DFT results

1. Zn2STe in R3m: r²SCAN a 4.076 Å, lattice constant c 19.98 Å, crystal density 5.034 g/cm3, average nearest-neighbor distance 2.415 Å